{"compound": "Se1 Te1 Zr1", "space_group": "P3m1", "method": "DFT (LDA)", "elastic stiffness coefficient c13 [GPa]": 15.76, "elastic stiffness coefficient c33 [GPa]": 55.18, "elastic stiffness coefficient c44 [GPa]": 19.19, "νH": 0.218}
{"compound": "Pb2TiZrO6", "space_group": "P4/mmm", "method": "DFT-PBE", "elastic stiffness coefficient c13 [GPa]": 100.9, "elastic stiffness coefficient c33 [GPa]": 281.3, "elastic stiffness coefficient c44 [GPa]": 76.98}